Calculated properties

r²SCAN run on chalcopyrite-ordered AsGa2Sb finished: formation energy per atom = -0.33 eV/atom
PET-OMat-S (machine-learned potential) run on Mo-Cu-Al compound MoCuAl2 [P4/mmm, no. 123] finished: formation energy per atom = -0.23 eV/atom
N12 run on hafnium vanadium titanium nitride (HfVTi2N4) [I4/mmm, no. 139] (remark: not the ground state; doubtful) finished: formation energy per atom = -1.45 eV/atom
GGA-PBEsol run on SrMgAl3 [I-4m2] finished: formation energy per atom = -0.19 eV/atom
r²SCAN run on V-Fe-Ni compound V4FeNi [P4/mmm, no. 123] (remark: doubtful) finished: formation energy per atom = -0.07 eV/atom
GGA-PBEsol run on Al-La-Pt-Au compound AlLaPtAu [R3m, no. 160] finished: formation energy per atom = -0.89 eV/atom
rVV10 run on bismuth indium sulfide (Bi3InS6) [R3m, no. 160] finished: formation energy per atom = -0.53 eV/atom
HSE run on Ti-Mo compound Ti3Mo [Cmcm, no. 63] finished: formation energy per atom = 0.01 eV/atom
LDA run on Zr-Ag-In compound Zr2AgIn [Pmmm, no. 47] finished: formation energy per atom = -0.26 eV/atom
OFR2 run on strontium silver magnesium phosphide (Sr3Ag2Mg2P4) [P-3m1, no. 164] finished: formation energy per atom = -0.93 eV/atom
vdW-DF-C09 run on Ta3Pd [Pm-3n] finished: formation energy per atom = -0.17 eV/atom
r²SCAN run on Sc-Hf-Al compound ScHfAl4 [F-43m, no. 216] finished: formation energy per atom = -0.52 eV/atom
MACE-MPA-0 (machine-learned potential) run on Rh-In compound Rh2In3 [P-3m1, no. 164] finished: formation energy per atom = -0.39 eV/atom
GGA-PBEsol run on BaSrAg2P2 [P-3m1] finished: formation energy per atom = -0.79 eV/atom
SevenNet-0 (machine-learned potential) run on Ti-Nb-Ru-Al compound Ti2NbRuAl4 [Pmmm, no. 47] (remark: doubtful: it relaxed to a cell whose proportions differ from the given one's by over 8%) finished: formation energy per atom = -0.53 eV/atom
PET-OMat-S (machine-learned potential) run on Mn-In-Al compound Mn2InAl [P4/mmm, no. 123] finished: formation energy per atom = -0.03 eV/atom
GGA-PBEsol run on Ca-Ti-Nb-Ir compound CaTiNbIr2 [I-4m2, no. 119] finished: formation energy per atom = -0.54 eV/atom
HSE run on silver cadmium vanadium telluride (Ag2CdVTe4) [I-42m, no. 121] finished: formation energy per atom = -0.33 eV/atom
HSE run on AsBi3In4 [Pmm2, no. 25] finished: formation energy per atom = -0.12 eV/atom
r²SCAN run on K3SbSe3 [R3m, no. 160] finished: formation energy per atom = -1.08 eV/atom
GGA-PBEsol run on Zn-Y-Sn compound ZnYSn2 [I4/mmm, no. 139] finished: formation energy per atom = -0.48 eV/atom
GGA-PBEsol run on Pb4SeSn2Te5 [P3m1, no. 156] finished: formation energy per atom = -0.37 eV/atom
rev-vdW-DF2 run on Ni3Zn3Ga [R-3m] finished: formation energy per atom = -0.25 eV/atom
GGA-PBEsol run on BrCa3Cl5 [Amm2, no. 38] finished: formation energy per atom = -2.37 eV/atom